AlIn$_2$P$_3$(010) [Cc, #9], slab thickness = 3.5 Å by r2SCAN meta-GGA => ionization potential (IP) 5.74 eV
ZnNiZr$_2$Ge$_2$ [Immm, #71] by DFT (PBEsol) => lattice parameter a 3.713 Å, lattice constant b 3.830 Å, c-axis length 13.53 Å, crystallographic density D$_x$ 7.796 g/cm^3, mean nearest-neighbor separation 2.600 Å, shortest interatomic distance d$_{min}$ 2.524 Å
PbAs$_2$O$_6$ [P$\bar{3}$1m, #162] by DFT (PBEsol) (remark: doubtful: it includes the strain energy of another functional's geometry) => E$_f$ -1.30 eV/atom
AlBP$_2$ [P$\bar{4}$m2, #115] by DFT (PBEsol) => computed E$_{gap}$ 0.51 eV
ZnHg$_3$S$_2$Te$_2$ [Cm, #8] by DFT (PBEsol) => crystallographic density D$_x$ 7.338 g/cm^3, mean nearest-neighbor separation 2.528 Å, lattice parameter a 14.34 Å, lattice constant b 4.264 Å, c-axis length 7.425 Å, angle between the a and c axes of the conventional cell 100.5 °
tetragonal AgCsCl$_2$ by DFT (PBEsol) => ε$_s$ 8.5
AlFe [Pm$\bar{3}$m, #221], neutral iron-site vacancy (V$_\text{Fe}$), supercell of 32 atoms, under iron-rich conditions by PET-OMat-S (machine-learned potential) => defect formation energy 0.81 eV
In7GaAs8 [Pmm2], N substituting for As (site 5 of 6), 1 in 16 by MACE-MPA-0+D3(BJ) (machine-learned potential) => energy of substitution 1.13 eV
theta-TaN [P$\bar{6}$m2, #187], neutral interstitial hydrogen atom (H$_\text{i}$), supercell of 36 atoms, under nitrogen-rich conditions by DFT (PBE) (remark: doubtful: it includes the strain energy of another functional's geometry) => defect formation energy 1.13 eV
SnGeSb$_4$Te$_8$ [C2/m, #12] by GLLB-SC => electron effective mass 0.12 m_0
ZnMgO$_2$ [P3m1, #156], manganese-for-zinc substitution (Mn$_\text{Zn}$), (0001)-oriented, in-plane biaxial strain of +3%, 1 of 9 sites doped by DFT (PBEsol) => energy of substitution 0.46 eV
CdZnO2 [Cm], (010) surface, 5.1 Å film by DFT (PBE) => mean nearest-neighbor separation 1.979 Å, height difference between the highest and lowest nuclei in the film 3.548 Å, shortest interatomic distance d$_{min}$ 1.867 Å